Computed values

We ran r2SCAN on ZnMo6S8 [#1] and found that its cell volume per atom is 18.4 Å^3/atom. When Dy4Au9In3 [#221] (ISPIN = 1) is calculated with PBE, the mass density is 13.60 g cm⁻³ and the density of states at the Fermi level is 0.44 per eV per atom. We ran r2SCANh on BaGeTeO6 [P312] and found that its calculated energy band gap is 4.96 eV. We ran LDA on KFe2S2 [I4/mmm] and found that its magnetic moment per atom is 0.00 Bohr magnetons per atom. We ran r2SCAN+rVV10 on CsLuZnSe3 [#63] and found that its magnetic moment per atom is 0.00 Bohr magnetons per atom. We ran PBE on IrF6 [#229] and found that its site magnetic moment (max.) is 1.18 μ_B, its net magnetization is 0.00 T and its energy change from FM to the most stable non-FM ordering is -1 meV per magnetic atom. We ran r2SCAN on Ba2SrNb2O8 [#12] and found that its mass density is 5.17 g cm⁻³ and its atomization energy per atom is 6.34 eV per atom. When SrAgP [#194] is calculated with HSEsol, the formation energy is -0.86 eV per atom.